Calculated properties

At the PBEsol level, orthorhombic Pt2W (Immm) (under 8 GPa pressure) (remark: without LO-TO splitting) shows a maximum zone-center phonon frequency (no LO-TO splitting) of 199 cm⁻¹.